{"formula": "wurtzite aluminium nitride", "sg": "P63mc, #186", "case": "defect pair of a lithium dopant on an aluminum site and a sulfur dopant on a nitrogen site, charge 0, spin 1/2, about Cs symmetry, nucleus: N with 3 Al at 1.89 to 1.90 Å and 1 Li at 2.21 Å, with the most spin", "xc": "PBEsol on HSE06 geometries", "isotropic part of the nitrogen-14 hyperfine tensor [MHz]": 13.4, "¹⁴N anisotropic hyperfine constant b (A∥ = a + 2b) [MHz]": 25.6, "¹⁴N nuclear quadrupole coupling constant [MHz]": 3.77, "spin-up minus spin-down electron count in the atom's Voronoi cell [electrons]": 0.546}
{"formula": "beta-Si3N4", "sg": "P63/m", "case": "Hf on Si's site next to interstitial O, charge -1, spin 1/2, about C1 symmetry, nucleus: N with 3 Si at 1.71 to 1.72 Å, 4.31 Å from the atom with the most spin", "xc": "hybrid DFT (HSE06)", "remark": "this charge is never the stable one", "isotropic part of the nitrogen-14 hyperfine tensor [MHz]": 2.10, "¹⁴N anisotropic hyperfine constant b (A∥ = a + 2b) [MHz]": 0.97, "¹⁴N nuclear quadrupole coupling constant [MHz]": -2.32, "asymmetry parameter η": 0.17, "spin-up minus spin-down electron count in the atom's Voronoi cell [electrons]": 0.015, "s-projected spin magnetization within the atom's PAW sphere [electrons]": 0.001}